compound & symmetry & case & theory & remark & log10 of the solubility in Cl atoms per host atom (100 °C) & log10 of the solubility in Cl atoms per host atom (400 °C) & log10 of the solubility in Cl atoms per host atom (800 °C) \\
\hline
MoN (molybdenum mononitride) & Pnma & point defect Cl$_{i}$, Cl kicks out one N and occupies its site, HCl and H$_{2}$ partial pressures of 1 bar each, neglecting compound formation & RPBE on rescaled r²SCAN geometries & not checked against measurements; the defect's cell may have distorted, which slightly raises its energy; the small cell strains the interstitial, raising its energy & -98.9 & -57.3 & -37.8 \\